dissociative ionization of gaseous XeF4 into XeF3 + F⁺ + 2 e⁻ by electron impact | r2SCAN-D4//ωB97X-D3(BJ) (remark: not checked against measurements) | thermochemical threshold energy at 0 K 19.93 eV
e + CrS → Cr+ + S- + e (ion-pair production, gas phase) | B2GP-PLYP-D3(BJ)//ωB97X-D3(BJ) (remark: not checked against measurements) | thermochemical threshold energy at 0 K 7.72 eV
the gas-phase dissociative ionization e⁻ + Ag(N2) → Ag + N2⁺ + 2 e⁻ | B2GP-PLYP-D3(BJ)//ωB97X-D3(BJ) (remark: not checked against measurements) | thermochemical threshold energy at 0 K 15.58 eV
dissociative ionization of gaseous SOF2 into SOF + F⁺ + 2 e⁻ by electron impact | PBE0-D3(BJ)//ωB97X-D3(BJ) (remark: not checked against measurements) | thermochemical threshold energy at 0 K 21.30 eV